a parallel bilayer of GeI2 midway between AbC AbC and AbC BcA stacking (sites lettered from the bottom, anions in capitals) was studied in LDA (remark: not checked against measurements), where its ΔE_stack vs. AbC AbC equals 21.31 meV per unit cell and its van der Waals gap (distance between facing atomic planes) equals 3.373 angstrom. a parallel bilayer of CdI2-type PbCl2 with its upper layer shifted 1/6 of the cell's long diagonal from AbC CaB stacking (sites lettered from the bottom, anions in capitals, AbC AbC is at 1/3) was studied in r2SCAN+rVV10 (remark: not checked against measurements), where its ΔE_stack vs. AbC AbC equals 55.15 meV per unit cell and its van der Waals gap (distance between facing atomic planes) equals 3.351 angstrom. a parallel bilayer of CaI2 in AbC CaB stacking (sites lettered from the bottom, anions in capitals) was studied in r2SCAN+rVV10 (remark: not checked against measurements), where its ΔE_stack vs. AbC AbC equals 70.21 meV per unit cell and its van der Waals gap (distance between facing atomic planes) equals 4.247 angstrom. Within r2SCAN+rVV10, the SnSSe-over-HfSe₂ heterostructure (Se-Sn-S upward) with a top-layer displacement of 7/12 along the long cell diagonal relative to AbC CaB stacking (sites lettered from the bottom, anions in capitals, strained to a common lattice, AbC AbC is at 1/3) (remark: not checked against measurements) is found to have a ΔE_stack vs. AbC AbC of 17.72 meV per unit cell, a van der Waals gap (distance between facing atomic planes) of 3.269 angstrom and a Δφ (electrostatic potential in vacuum, above minus below) of -342.4 mV. Within r2SCAN+rVV10, the PtSSe-over-HfS₂ heterostructure (S-Pt-Se upward) with a top-layer displacement of 5/6 along the long cell diagonal relative to AbC CaB stacking (sites lettered from the bottom, anions in capitals, strained to a common lattice, AbC AbC is at 1/3) (remark: not checked against measurements) is found to have a ΔE_stack vs. AbC AbC of 60.78 meV per unit cell, a van der Waals gap (distance between facing atomic planes) of 3.377 angstrom and a Δφ (electrostatic potential in vacuum, above minus below) of 745.4 mV. Within rev-vdW-DF2, a parallel bilayer of CdCl₂ on HfSe₂ midway between AbC AbC and AbC BcA stacking (sites lettered from the bottom, anions in capitals, strained to a common lattice) (remark: not checked against measurements; sensitive to the choice of valence shells) is found to have a ΔE_stack vs. AbC AbC of 17.50 meV per unit cell and a van der Waals gap (distance between facing atomic planes) of 3.179 angstrom. a bilayer of BiTeBr (Te-Bi-Br from the bottom) in AbC BcA stacking (sites lettered from the bottom, anions in capitals) was studied in HSE06-D3(BJ) on r2SCAN+rVV10 geometries (remark: not checked against measurements; sensitive to the layer spacing, which this method didn't relax), where its ΔE_stack vs. AbC AbC equals 15.55 meV per unit cell. Within r2SCAN+rVV10, a bilayer of SnSSe (Se-Sn-S from the bottom) on SnS2 with its upper layer shifted 1/6 of the cell's long diagonal from AbC CaB stacking (sites lettered from the bottom, anions in capitals, strained to a common lattice, AbC AbC is at 1/3) (remark: not checked against measurements) is found to have a ΔE_stack vs. AbC AbC of 47.82 meV per unit cell, a van der Waals gap (distance between facing atomic planes) of 3.538 angstrom and a Δφ (electrostatic potential in vacuum, above minus below) of -294.0 mV.